| crystal | space group | system | method | remark | result |
|---|---|---|---|---|---|
| Al(Me-amd)I2 adsorbed on Al/Ni-terminated NiAl(110) | - | Me-amd: N,N'-dimethylacetamidinate | optB88-vdW//rev-vdW-DF2 | the same calculation in rev-vdW-DF2 missed its lab check on binding energies; some starts fell apart, so it may be short-lived | harmonic free energy of adsorption at 10 Pa (200 °C) -0.18 eV; harmonic free energy of adsorption at 10 Pa (300 °C) 0.16 eV |
| NH3 adsorbed on Si-terminated NbSi2(10-12) precovered with 5.9 N per nm² | - | slab area 1.53 × 10⁻¹⁴ cm² per cell | rev-vdW-DF2 | the surface itself rearranges; the layer rearranges into a lower form than its reference; an adsorbed state may be short-lived | net Bader charge on the adsorbate 0.05 e; work function change on adsorption -0.98 eV; highest harmonic wavenumber of the adsorbate 3433 cm-1 |
| hexagonal La2O3 | P-3m1 | Cu on La's site, net spin 1 μB at charge +1 and 0 μB at charge 0 | HISS | it has rearranged away from the named sites; the same atoms are lower as another defect; such barriers missed their lab check, and real ones can be far lower | classical capture barrier from the configuration-coordinate curves (electron capture at charge +1) 2.46 eV |
| added fluorine atom in amorphous Hf41Si11N48 | - | in one cell, at the highest saddle of the easiest endless path, with nearby atoms Si 1.79, Hf 2.09, N 2.66 Å away | r2SCAN | a learned potential made the glass | Bader charge of F -0.91 e; rough partial volume of F 10.4 Å³; largest displacement of a host atom (one of N) 0.47 Å |
| gaseous Sn(dmae)2 | - | name: bis(2-dimethylaminoethoxo)tin | PBE0-D3(BJ)//ωB97X-D3(BJ) | not checked against measurements; the ion is at best metastable | adiabatic electron affinity (the anion is rearranged) -0.25 eV; anion vertical detachment energy (the anion is rearranged) 1.29 eV |
| Ruddlesden-Popper Sr4Ti3O10 with 1 La and 1 Na substituting for Sr per 2 formula units | - | lowest-energy config. found, stress σ = 0, s.g. P1 | PBEsol | not checked against measurements; the Ruddlesden-Popper cell can't hold tilts that may lower it | lowest zone-center optical phonon (34-atom cell, no LO-TO splitting) 58 cm-1; highest zone-center optical phonon (34-atom cell, no LO-TO splitting) 818 cm-1 |
| H_i defect in amorphous In-Ga-Sn-Zn oxide (In:Ga:Sn:Zn = 2:1:1:2) | - | q = -1, O–H configuration, O bonds to Ga/Zn/In of 1.93/2.01/2.42 Å, second-shortest H–O distance 2.77 Å | r2SCAN | a learned potential made the glass; this method's wavenumbers just missed their lab check | harmonic O-H stretch wavenumber 3207 cm-1; O-H bond length 0.986 Å; Bader charge of H 0.50 e |
| Cu-on-Ga substitutional defect near the amorphous Al2O3/amorphous InGaZnO4 heterointerface | - | 5-coordinated site (all O) in amorphous InGaZnO4, 0.5 Å away from interface 2 | HSE06 | one site in one model; one charge is only metastable; the glass itself may hold the carrier | transition level above valence band of amorphous InGaZnO4 (-1/-2) 3.16 eV; transition level below conduction band of amorphous InGaZnO4 (-1/-2) -0.54 eV; transition level above valence band of amorphous Al2O3 (-1/-2) 3.04 eV; transition level below conduction band of amorphous Al2O3 (-1/-2) 2.40 eV |